## Ta4FeSi3 (space group I4/mcm)
r2SCAN meta-GGA results
largest atomic moment: 2.39 μB
magnetisation: 0.00 T
size of the spin polarisation at Fermi level: 0.00 %
lead of parallel spins over the best other order: -7 meV per magnetic atom

## gold chromium telluride (AuCrTe4) (space group P2_1/c, No. 14)
r2SCAN meta-GGA results
shear modulus: 24 GPa
Young's modulus: 62 GPa

## bismuth scandium oxide (BiScO3) (space group I4/m, No. 87)
r2SCAN meta-GGA results
magnetic moment: 0.0 μB/atom

## magnesium zinc fluoride (Mg2ZnF6) (space group P4_2/mnm, No. 136)
r2SCAN meta-GGA results
magnetic moment: 0.0 μB/atom

## intermetallic Os2TaAl (space group Fm-3m, No. 225)
r2SCAN meta-GGA results
formation energy: -0.7 eV/atom

## ThCN (space group C2/m, No. 12)
HSE06 hybrid DFT results
calculated band gap: 2.4 eV

## Ti4Fe9Ga3 (space group Pm-3m)
r2SCAN meta-GGA results
density: 7.13 g/cm³
energy above competing phases: 74 meV/atom
cohesive energy: 4.52 eV/atom
states at Fermi level: 0.67 per eV per atom

## lithium iron oxide (LiFeO2) (space group C2/m, No. 12)
r2SCAN meta-GGA results
shear modulus: 60 GPa
Young's modulus: 156 GPa